We ran SOGGA on Ta4GaAlC2 [Amm2, #38] and found that its near-Fermi-level density of states (DOS, window half-width ≈ 0.4 eV) is 0.339 states/eV per atom.